Vacancy-mediated migration of Cd in WC (P-6m2, #187) (W sublattice, paired with V_W, rich limits at the elemental references or the onset of spontaneous vacancy formation, other compounds not considered) was studied in PBEsol on r2SCAN geometries (remark: the same calculation in r2SCAN missed its lab check; diffusion in real samples may be far faster), where its Q with thermal equilibrium vacancies (W-rich limit) equals 9.99 eV and its Q with thermal equilibrium vacancies (C-rich limit) equals 9.50 eV.

Vacancy-mediated migration of In in RuAl (Pm-3m, #221) (Al sublattice, paired with V_Al, rich limits at the elemental references or the onset of spontaneous vacancy formation, other compounds not considered) was studied in r2SCAN (remark: this method missed its lab check; a structure wasn't relaxed in its final electronic state; an upper bound; the vacancy wasn't relaxed in its final electronic state; diffusion in real samples may be far faster), where its Q with thermal equilibrium vacancies (Ru-rich limit) equals 5.51 eV and its Q with thermal equilibrium vacancies (Al-rich limit) equals 6.94 eV.

Vacancy-mediated migration of Li in RhAl (Pm-3m, #221) (Al sublattice, paired with V_Al, rich limits at the elemental references or the onset of spontaneous vacancy formation, other compounds not considered) was studied in r2SCAN (remark: this method missed its lab check; may not be converged with the cell's size; diffusion in real samples may be far faster), where its Q with thermal equilibrium vacancies (Rh-rich limit) equals 2.49 eV and its Q with thermal equilibrium vacancies (Al-rich limit) equals 4.27 eV.

Within RPBE on r2SCAN geometries, vacancy-mediated migration of Cr in RuSi (Pm-3m, #221) (Ru sublattice, paired with V_Ru, rich limits at the elemental references or the onset of spontaneous vacancy formation, other compounds not considered) (remark: the same calculation in r2SCAN missed its lab check; may not be converged with the cell's size; an upper bound; sensitive to the numerical settings; diffusion in real samples may be far faster) is found to have a Q with thermal equilibrium vacancies (Ru-rich limit) of 4.53 eV and a Q with thermal equilibrium vacancies (Si-rich limit) of 4.06 eV.